| Formula | Case | Functional | a_iso(¹¹B) [MHz] | Dipolar hyperfine coupling T of ¹¹B (A∥ = a_iso + 2T) [MHz] | ¹¹B quadrupolar coupling constant CQ [MHz] | Site spin magnetisation (Voronoi-cell integration) [electrons] |
|---|---|---|---|---|---|---|
| cubic boron nitride | complex formed by the B vacancy and the H interstitial (V_B–H_i), charge -1, spin 1/2, about Cs symmetry, nucleus: B with 4 N at 1.53 to 1.58 Å, 1.53 Å from the atom with the most spin, mean of 2 alike | PBEsol on HSE06 geometries | -10.9 | 2.17 | 0.42 | 0.001 |